Calculated properties

LDA gives monoclinic ZrTi7N4 [Cm, No. 8] ((001) plane strained biaxially by +2%, remaining dimensions unchanged) a near-Fermi-level density of states (DOS, window half-width ≈ 0.4 eV) of 0.556 states/eV per atom.
LDA predicts that Sr2ZrSnO6 [I4/m] has a calculated minimum direct band gap of 4.078 eV.